Calculated properties

formula	symmetry	system	functional	net moment [μB/atom]
(100)-oriented tetragonal TiMn2Ga5 surface	I4/mmm	3.8 Å thick	vdW-DF-C09	0.75